r2SCAN+rVV10 run on Rb3CaPb2Cl9 (space group P-3m1) finished: ΔE(VB1–VB2) = 1.40 eV
r2SCAN+rVV10 run on RbLa2CuSe4 (space group Cmcm) finished: ΔE(VB1–VB2) = 0.00 eV
DFT-r2SCAN run on Dy2SiO4Se (space group Pbcm) finished: ΔE(VB1–VB2) = 0.00 eV
r2SCAN+rVV10 run on K2PdAt4 (space group P4/mmm) finished: ΔE(VB1–VB2) = 0.50 eV
DFT-r2SCAN run on Zn2PCl (space group I-42d) finished: ΔE(VB1–VB2) = 0.00 eV
r2SCAN+rVV10 run on C13H13AgN4O3S (space group P-1) finished: ΔE(VB1–VB2) = 0.14 eV
r2SCAN+rVV10 run on MoSe4Br (space group P-1) finished: ΔE(VB1–VB2) = 0.21 eV
r2SCAN+rVV10 run on rubidium disulfide (space group P-62m) finished: ΔE(VB1–VB2) = 0.00 eV